Simulation summary

r2SCAN run on SnBa₂GeO₆ [Pnma] finished: density ρ = 5.80 g/cm³, energy relative to the most stable decomposition products = 43 meV/atom, atomisation energy per atom = 5.27 eV/atom
r2SCAN run on Mg6Ti8N7 [P-31m] finished: density ρ = 3.75 g/cm³, energy relative to the most stable decomposition products = 110 meV/atom, atomisation energy per atom = 5.10 eV/atom, density of states at the Fermi level = 0.46 per eV per atom